DFT results

r2SCAN + a Boltzmann size-effect model predicts that Lu₂Ni₂Al [Immm] (single-crystalline, (101) top surface, I ∥ [111̄], specularity parameter p = 0 at all surfaces) (remark: not checked against measurements; its bulk resistivity comes from a calculation that missed its lab check) has a thin-film resistivity at 295 K (5 nm thick) of 47.7 μΩ cm, a thin-film resistivity at 295 K (10 nm thick) of 36.9 μΩ cm and a thin-film resistivity at 295 K (20 nm thick) of 31.2 μΩ cm.

r2SCAN + a Boltzmann size-effect model gives MoCo₂B₄ [Immm] (orientation-averaged, single crystal, diffuse surface scattering (p = 0)) (remark: not checked against measurements; its bulk resistivity comes from a calculation that missed its lab check) a thin-film resistivity at 295 K (5 nm thick) of 26.9 μΩ cm, a thin-film resistivity at 295 K (10 nm thick) of 19.6 μΩ cm, a thin-film resistivity at 295 K (20 nm thick) of 15.6 μΩ cm and a thin-film resistivity at 295 K (50 nm thick) of 13.1 μΩ cm.

r2SCAN + a Boltzmann size-effect model predicts that ScPtGa [Pnma] (single-crystalline, (110) top surface, I ∥ [001], specularity parameter p = 0 at all surfaces) (remark: not checked against measurements; its bulk resistivity comes from a calculation that missed its lab check) has a thin-film resistivity at 295 K (5 nm thick) of 65.8 μΩ cm, a thin-film resistivity at 295 K (10 nm thick) of 53.5 μΩ cm and a thin-film resistivity at 295 K (20 nm thick) of 47.2 μΩ cm.

RPBE + a Boltzmann size-effect model predicts that Lu₂Au₂In [P4/mbm] (single-crystalline, (100) top surface, in-plane current with I ⟂ [001], specularity parameter p = 0 at all surfaces) (remark: not checked against measurements; its bulk resistivity comes from a calculation that missed its lab check; the phonons aren't converged; the lattice has imaginary phonons at 295 K in one or more functionals) has a thin-film resistivity at 295 K (5 nm thick) of 75.0 μΩ cm, a thin-film resistivity at 295 K (10 nm thick) of 65.0 μΩ cm and a thin-film resistivity at 295 K (20 nm thick) of 59.9 μΩ cm.

r2SCAN + a Boltzmann size-effect model gives MoPt2-type WPt₂ (single-crystalline, (111) top surface, I ∥ [11̄0], specularity parameter p = 0 at all surfaces) (remark: not checked against measurements; its bulk resistivity comes from a calculation that missed its lab check) a thin-film resistivity at 295 K (5 nm thick) of 27.7 μΩ cm, a thin-film resistivity at 295 K (10 nm thick) of 22.3 μΩ cm and a thin-film resistivity at 295 K (20 nm thick) of 19.5 μΩ cm.